r2SCAN gives the (010) surface of Nb2BC in Cmcm, orthorhombic (remark: on the Nb side of (010), with the saddle 0.84 eV below the gas) a r2SCAN H2O(g) dissociative chemisorption barrier of 0.00 eV.
DD-RSH-CAM with spin-orbit coupling gives MgCdZn2Be4Te8 in P-4, tetragonal a theoretical energy band gap of 2.9 eV.
r2SCAN gives TlRh2O4 in Fd-3m, cubic a shear modulus of 34 GPa and an elastic modulus (E) of 95 GPa.
r²SCAN+rVV10 gives Ag2CdSnTe2Se2 in Fmm2, orthorhombic a bulk modulus of 47 GPa.
r2SCAN gives SrTiN2 in P4/nmm, tetragonal a mass per unit volume of 4.68 g/cm3 and a cohesive energy of 5.62 eV atom⁻¹.
r2SCAN predicts that GdSc15O24 in P1 has an average volume per atom of 12 Å³ per atom.
r2SCAN gives SnB6 in R-3m, rhombohedral a shear modulus of 57 GPa and an elastic modulus (E) of 146 GPa.
r²SCAN+U gives Na3Dy4Cu24PdO32 in Imm2, orthorhombic a mass per unit volume of 6.90 g/cm3, an energy relative to the most stable decomposition products of 57 meV per atom and a density of states at the Fermi level of 0.14 per eV per atom.